* In2GaP2Sb [Cm, #8]: PET-OMAD-S (machine-learned potential) volume 26.2 A^3/atom
* LaAgSeTe [P2_1/c, #14], S incorporated on the Te sublattice, site fraction 1/8: mBEEF calculated widest band gap in the vicinity of the Fermi level 1.140 eV, calculated HOMO-LUMO gap 1.140 eV
* Mg2Cd2SeTe3 [Amm2]: r2SCAN formation energy -0.87 eV/atom
* Ti-Nb compound TiNb10 [C2/m, #12], (001) surface, film thickness 6.2 Å: r2SCAN work function φ 3.77 eV
* rubidium osmium oxide Rb2OsO4 [I-42m, #121], (101) surface, film thickness 5.1 Å: HSE06 average nearest-neighbour interatomic distance 2.045 Å, separation of the film's two opposite outermost atomic planes 2.404 Å, minimum nearest-neighbour distance 1.775 Å
* Be3N2 [P63/mmc], (10-10) surface, 4.9 Å film: N12-SX CBM depth below vacuum 1.61 eV
* Cs2SnBr3ClI2 [Fmm2, #42]: HSE06 effective mass of electrons 0.42 mₑ
* Sr-Mg-Zn-Ga compound SrMgZnGa2 [I-4m2, #119], Cd incorporated on the Ga sublattice, site fraction 1/10: HISS density of states N(E) averaged over approximately E_F ± 0.4 eV 0.366 states/eV per atom